formula  system  theory  remark  log10(R_Cu(111)/R_SiO2) for uptake at 250 °C
bare Cu(111) versus amorphous SiO2 with 4.1 OH per nm²  initial uptake of (cyclopentadienyl)tris(dimethylamido)hafnium after the inhibitor pivalic acid (100 Pa; a layer with a one-molecule gap in each cell wherever it stays), precursor at 10 Pa  transition-state theory on optB88-vdW//r²SCAN+rVV10 (no better than guessing on published processes)  r2SCAN+rVV10 missed its lab check on sticking probabilities; first steps on ideal surfaces, not a film's selectivity; one patch of a glass that a learned potential made; the slab has a lower form; this approach missed its lab check on selectivity; uptake on Cu(111) is rough; uptake on SiO2 is rough  -5.1